First-principles data

Calculations on F on O's site in amorphous InGaZnO4 (cooled at 3 K/ps) (at an O site originally bonded to Zn at 1.97 Å, In at 2.10 Å, In at 2.27 Å, In at 2.45 Å) with DD-PBE0 (remark: a learned potential made the glass; not checked against measurements; one site in one model) yield an O vacancy filling energy relative to ½F2 (q = 0 empty, q = +1 filled, EF at the CBM, negative if exothermic) of -4.34 eV and an O vacancy filling energy relative to ½F2 (q = +2 empty, q = +1 filled, EF at the CBM, negative if exothermic) of -5.05 eV.